Computed values

According to r2SCAN+rVV10 with HSE06 band edges, a Mg interstitial defect (Mg_{i}) in cubic ZnTe (space group F-43m, No. 216) (under the most favourable growth conditions for the dopant, Δμ_Mg = -0.99 eV relative to the elemental phase) (remark: a lower state may be missing; the guest may have taken a host atom's site; not checked against measurements) has a formation energy with Fermi level at valence band top (charge 0) of 2.35 eV. According to r2SCAN with semicore states, a Ga atom (bonded to 4 O at 1.81 to 1.87 Å) in low-density amorphous structure of InGaZnO4 at 5.24 grams per cubic centimetre (pristine structure from quench run 7) (remark: such values missed their lab check; a learned potential made the glass) has a quadrupole coupling C_Q of ⁷¹Ga of -19.0 MHz. According to harmonic transition-state theory on optB88-vdW//rev-vdW-DF2, O atom transfer from adsorbed MoOBr2 to the Si-terminated (112) surface of tetragonal MoSi2, leaving MoBr2* (remark: the same calculation in rev-vdW-DF2 missed its lab check on barriers) has a log10 of the forward rate constant in s⁻¹ (200 °C) of 9.7, a log10 of the forward rate constant in s⁻¹ (300 °C) of 10.2, a log10 of the forward rate constant in s⁻¹ (400 °C) of 10.6 and a log10 of the backward rate constant in s⁻¹ (300 °C, per site at unit coverages) of 4.9. At the HSE06 on r2SCAN geometries level, an O atom (bonded to 2 In, 1 Ga and 1 Zn; 3.34 Å from the defect) at an O vacancy holding two H (charge +2; as one H on metal and a hydroxyl; the missing O was bonded to 1 In, 1 Ga and 1 Zn; nearest metals Ga at 2.1 Å, Zn at 2.5 Å, In at 2.7 Å, Zn at 3.3 Å and Ga at 3.5 Å) in amorphous In-Ga-Zn-O (In:Ga:Zn = 1:3:6) (remark: such values missed their lab check; a learned potential made the glass) shows a quadrupole coupling C_Q of ¹⁷O of 4.70 MHz.